Calculated properties

[r²SCAN+D3(BJ)-ATM] intermetallic V₅Mg (No. 65), on the lattice of V5Al: average DOS within approximately ±0.2 eV of the Fermi level = 1.008 states/eV per atom
[LDA] SrPdCuGe₂ (strontium palladium copper germanide) (No. 119), at 12 GPa: average DOS within approximately ±0.2 eV of the Fermi level = 0.449 states/eV per atom
[AM05] Co₂MnNiB₂ (cobalt manganese nickel boride) (No. 42), +1.5% shear strain between [001] and [100]: average DOS within approximately ±0.2 eV of the Fermi level = 0.994 states/eV per atom, spin polarization ratio near the Fermi energy = -38.31 %, largest local magnetic moment (spin contribution) = 2.445 Bohr magnetons
[r²SCAN] intermetallic RhCu₄Al₃ (No. 156): average DOS within approximately ±0.2 eV of the Fermi level = 0.336 states/eV per atom
[HSE06] intermetallic La₃CaAu (No. 221), on the lattice of Sr3CaAu: average DOS within approximately ±0.2 eV of the Fermi level = 2.441 states/eV per atom
[r²SCAN+SOC] Sc2CoIn (P4/mmm): average DOS within approximately ±0.2 eV of the Fermi level = 0.430 states/eV per atom, largest local magnetic moment (spin contribution) = 1.541 Bohr magnetons, highest atom-resolved orbital moment mL in absolute value = 0.046 Bohr magnetons
[r²SCAN] Mo₂Si (molybdenum silicide) (No. 140), +5.4% shear strain between [100] and [001]: average DOS within approximately ±0.2 eV of the Fermi level = 0.745 states/eV per atom, strain energy = 19.41 meV per atom, τ_shear = 7.944 GPa
[PBEsol] CdLa₃O (cadmium lanthanum oxide) (No. 221) (remark: doubtful): average DOS within approximately ±0.2 eV of the Fermi level = 0.651 states/eV per atom
[WC] ordered RhSn₁.₅Ge₀.₅ (No. 42), on the lattice of Rh2InSn3: average DOS within approximately ±0.2 eV of the Fermi level = 0.440 states/eV per atom
[HSE06] Ag₄SnSb (silver tin antimonide) (No. 123), +1.5% biaxial strain in the (110) plane: average DOS within approximately ±0.2 eV of the Fermi level = 0.347 states/eV per atom
[HSE12+SOC] WMoSiGe₃ (No. 38): average DOS within approximately ±0.2 eV of the Fermi level = 0.052 states/eV per atom
[r²SCAN] ordered Hf₂In₀.₅Ga₀.₅ (No. 12): average DOS within approximately ±0.2 eV of the Fermi level = 0.531 states/eV per atom
[LDA] Co₂AlSi₂ (cobalt aluminum silicide) (No. 164), +1.5% biaxial strain in the (10-10) plane: average DOS within approximately ±0.2 eV of the Fermi level = 0.293 states/eV per atom
[r²SCAN] intermetallic MgRuIrGa (No. 216): average DOS within approximately ±0.2 eV of the Fermi level = 0.817 states/eV per atom, average Fermi velocity = 5.190 10⁵ m/s, unscreened plasma energy averaged over polarisation directions = 7.024 eV, orientationally averaged ρλ figure of merit = 6.138 10⁻¹⁶ Ω m²
[LDA] intermetallic V₅Mo₂ (No. 166) (remark: doubtful): average DOS within approximately ±0.2 eV of the Fermi level = 1.228 states/eV per atom
[HSEsol] LaZn2P2 (I4/mmm): average DOS within approximately ±0.2 eV of the Fermi level = 0.222 states/eV per atom